First-principles data

r2SCAN+rVV10 predicts that Sc5Sb4Te (Immm) has an ε2^inter(3 eV) of 13 and an ε2^inter(5 eV) of 7.3.

DFT (r2SCAN) predicts that Cu2PdAlSe4 (I-42m) has an ε2^inter(0.5 eV) of 63, an ε2^inter(0.75 eV) of 24, an ε2^inter(1 eV) of 15, an ε2^inter(1.25 eV) of 10, an ε2^inter(1.5 eV) of 6.4 and an ε2^inter(2 eV) of 1.5.

DFT (r2SCAN) gives BaNiZnGa2 (P4/mmm) an ε2^inter(3 eV) of 14 and an ε2^inter(5 eV) of 5.7.

DFT (r2SCAN) gives Sr2Rh3Ga (R-3m) an ε2^inter(3 eV) of 9.3 and an ε2^inter(5 eV) of 6.3.

DFT (r2SCAN) predicts that NbRhPd2 (P4/mmm) has an ε2^inter(0.5 eV) of 15, an ε2^inter(0.75 eV) of 23, an ε2^inter(1 eV) of 29, an ε2^inter(1.25 eV) of 45, an ε2^inter(1.5 eV) of 53 and an ε2^inter(2 eV) of 49.

DFT (r2SCAN) predicts that LaAu4Al8Si (I4/mmm) has an ε2^inter(0.5 eV) of 81, an ε2^inter(0.75 eV) of 44, an ε2^inter(1 eV) of 21, an ε2^inter(1.25 eV) of 14, an ε2^inter(1.5 eV) of 12 and an ε2^inter(2 eV) of 14.

DFT (r2SCAN) predicts that Mg3CuZn2 (Cmmm) has an ε2^inter(0.5 eV) of 49, an ε2^inter(0.75 eV) of 41, an ε2^inter(1 eV) of 50, an ε2^inter(1.25 eV) of 65, an ε2^inter(1.5 eV) of 33 and an ε2^inter(2 eV) of 12.

DFT (r2SCAN) predicts that Ti3In2Al (P4/mmm) has an ε2^inter(0.5 eV) of 60, an ε2^inter(0.75 eV) of 35, an ε2^inter(1 eV) of 36, an ε2^inter(1.25 eV) of 24, an ε2^inter(1.5 eV) of 22 and an ε2^inter(2 eV) of 18.

r2SCAN+rVV10 predicts that La6Ge2BiSe3 (C2/m) has an ε2^inter(3 eV) of 8.6 and an ε2^inter(5 eV) of 8.2.

DFT (r2SCAN) predicts that Mg2PtSi2 (P4/mbm) has an ε2^inter(3 eV) of 17 and an ε2^inter(5 eV) of 9.0.

DFT (r2SCAN) predicts that Pd2AuSn4 (R-3m) has an ε2^inter(0.5 eV) of 66, an ε2^inter(0.75 eV) of 40, an ε2^inter(1 eV) of 38, an ε2^inter(1.25 eV) of 33, an ε2^inter(1.5 eV) of 26 and an ε2^inter(2 eV) of 24.

DFT (r2SCAN) gives TmPdZn (Pnma) an ε2^inter(3 eV) of 9.9 and an ε2^inter(5 eV) of 5.5.

DFT (r2SCAN) gives tetragonal germanium phosphide an ε2^inter(0.5 eV) of 0.00, an ε2^inter(0.75 eV) of 0.00, an ε2^inter(1 eV) of 0.00, an ε2^inter(1.25 eV) of 0.33, an ε2^inter(1.5 eV) of 8.2 and an ε2^inter(2 eV) of 12.

DFT (r2SCAN) predicts that Pd2CuSi4 (R-3m) has an ε2^inter(3 eV) of 14 and an ε2^inter(5 eV) of 7.6.

DFT (r2SCAN) gives Sc2IrAuGa4 (Amm2) an ε2^inter(0.5 eV) of 45, an ε2^inter(0.75 eV) of 26, an ε2^inter(1 eV) of 24, an ε2^inter(1.25 eV) of 26, an ε2^inter(1.5 eV) of 27 and an ε2^inter(2 eV) of 22.

DFT (r2SCAN) gives Sr2AuZn3Ge4 (P-4m2) an ε2^inter(0.5 eV) of 80, an ε2^inter(0.75 eV) of 43, an ε2^inter(1 eV) of 29, an ε2^inter(1.25 eV) of 15, an ε2^inter(1.5 eV) of 9.5 and an ε2^inter(2 eV) of 15.

DFT (r2SCAN) gives NiPdGe2 (Pmc21) an ε2^inter(0.5 eV) of 61, an ε2^inter(0.75 eV) of 33, an ε2^inter(1 eV) of 26, an ε2^inter(1.25 eV) of 25, an ε2^inter(1.5 eV) of 23 and an ε2^inter(2 eV) of 24.

DFT (r2SCAN) gives SrCo2In9 (P6/mmm) an ε2^inter(0.5 eV) of 12, an ε2^inter(0.75 eV) of 25, an ε2^inter(1 eV) of 54, an ε2^inter(1.25 eV) of 52, an ε2^inter(1.5 eV) of 42 and an ε2^inter(2 eV) of 28.

DFT (r2SCAN) predicts that Sc3Pd5 (Cmmm) has an ε2^inter(3 eV) of 11 and an ε2^inter(5 eV) of 12.

DFT (r2SCAN) gives Nb2AuGa (P4/mmm) an ε2^inter(3 eV) of 15 and an ε2^inter(5 eV) of 13.

DFT (r2SCAN) gives Cm (Fm-3m) an ε2^inter(3 eV) of 12 and an ε2^inter(5 eV) of 6.7.

DFT (r2SCAN) predicts that MnFe4SiB2 (I4/mcm) has an ε2^inter(3 eV) of 11 and an ε2^inter(5 eV) of 8.2.

DFT (r2SCAN) gives Y2Rh3CuGa4 (P-4m2) an ε2^inter(0.5 eV) of 86, an ε2^inter(0.75 eV) of 57, an ε2^inter(1 eV) of 34, an ε2^inter(1.25 eV) of 30, an ε2^inter(1.5 eV) of 20 and an ε2^inter(2 eV) of 12.

DFT (r2SCAN) predicts that ScNi2Pd (P4/mmm) has an ε2^inter(3 eV) of 18 and an ε2^inter(5 eV) of 6.3.